Calculated properties

Crystal  Space group  System  measured  Theory  Remark  Result
NaNbO<sub>3</sub>  Pm-3m  -  optical gap 3.29 eV (cubic, powder, polymerised gel synthesis, UV-visible absorption)  DFT (LDA)  -  computed band gap 1.7 eV
InGaScAlO<sub>6</sub>  Cm  -  -  DFT-PBEsol  -  density 5.160 g/cm³; mean distance to the nearest neighbour 1.919 Å; lattice constant a 11.80 Å; lattice constant b 3.105 Å; lattice constant c 6.467 Å; β of the conventional cell 106.8 °
Al<sub>2</sub>ScGaN<sub>4</sub>  Cm  -  -  DFT (LDA)  -  computed band gap 1.9 eV
(010) PtCuSn<sub>2</sub> surface  Pnnm  14.1 Å film  -  DFT-PBEsol  -  mean distance to the nearest neighbour 2.626 Å; distance between the film's outermost nuclei 12.66 Å; shortest distance between two atoms 2.577 Å
Ti<sub>3</sub>AlN<sub>4</sub>  P-43m  -  -  PET-MAD-S 1.6 (machine-learned potential)  -  volume 12 Å³ per atom
rock-salt LaS  Fm-3m  (001) surface, 5.8 Å film  -  DFT-PBEsol  -  surface energy 0.7 J/m²
ordered Sb<sub>2</sub>S<sub>1.5</sub>Te<sub>1.5</sub>  Cm  2D slab, 1 layer  -  PET-OMAD-S+D3(BJ) (machine-learned potential)  -  formation energy -0.1 eV per atom
ordered Ga<sub>0.5</sub>Al<sub>0.5</sub>As  P1  Se dopant on an As site (Se<sub>As</sub>) (site 4 of 4), 1 in 16  -  DFT (r2SCAN)  doubtful  substitution energy 0.7 eV
karrooite (MgTi<sub>2</sub>O<sub>5</sub>)  -  (001) face, 10.0 Å film  -  WC  -  electron affinity 3.7 eV
CsPbBr3  I4/mcm  neutral Br-on-Pb antisite, 30-atom cell  -  DFT-PBE  -  mean outward shift of the defect site's first shell of neighbours 0.005 Å; largest shift of a host atom 0.838 Å
Ga<sub>5</sub>AlAs<sub>4</sub>Sb<sub>2</sub>  P1  Ge dopant on a Ga site (Ge<sub>Ga</sub>) (site 3 of 5), 1 in 10  -  r²SCAN+rVV10  doubtful: it includes the strain energy of another functional's geometry  substitution energy 1.2 eV
(101) BaMn<sub>2</sub>Sb<sub>2</sub> surface  I4/mmm  4.2 Å film  -  DFT-PBEsol  not the ground state  net magnetic moment 1.4 μB per atom
CoNiAl<sub>2</sub>  P4/mmm  Zn dopant on a Ni site (Zn<sub>Ni</sub>), 1 in 8  -  DFT-PBE  doubtful  net spin moment of the cell 4.546 μB
ordered InP<sub>0.25</sub>As<sub>0.75</sub>  R3m  neutral In vacancy defect (v<sub>In</sub>) (site 4 of 4), 32-atom cell, from the pure elements  -  AM05  doubtful: it includes the strain energy of another functional's geometry  formation energy 3.3 eV
BN  Fmm2  neutral B vacancy defect (v<sub>B</sub>), 24-atom cell  -  TASK  -  net spin moment of the cell 3 μB; largest spin moment on one atom 0.368 μB
(100) Si<sub>3</sub>GeSn<sub>2</sub> surface  Imm2  4.1 Å film, hydrogen-capped  -  hybrid DFT (HSE06)  -  electron affinity 3.1 eV
HfZrTiN<sub>3</sub>  P3m1  vanadium dopant on a Hf site, 1 in 4  -  DFT (r2SCAN)  -  density of states within about 0.4 eV of the Fermi level 0.387 states/eV per atom
Zr<sub>2</sub>CN  P-6m2  S dopant on a N site (S<sub>N</sub>), 1 in 8  -  DFT-PBE  -  density of states within about 0.4 eV of the Fermi level 0.260 states/eV per atom
SnSi<sub>4</sub>C<sub>3</sub>Ge<sub>2</sub>  R3m  -  -  WC  -  density of states within about 0.2 eV of the Fermi level 0.127 states/eV per atom
Sn<sub>7</sub>C  P-43m  -  -  PET-OMAD-S (machine-learned potential)  -  volume 29 Å³ per atom
MoO<sub>2</sub>  -  (100)-oriented film, about 9 Å thick, with Se for the outermost O  -  PW91  -  work function 5.0 eV
YAlO<sub>3</sub>  R32  -  -  DFT (LDA)  doubtful  hole mass (harmonic mean over directions) 1.672 m_e
Cd4Zn2SeSTe4  C2  -  -  DFT (LDA)  -  formation energy -0.4 eV per atom
(010) ordered Mg<sub>0.25</sub>Zn<sub>0.75</sub>O surface  Amm2  7.8 Å film  -  PBE+D3(BJ)  doubtful: it includes the strain energy of another functional's geometry  surface energy 3.1 J/m²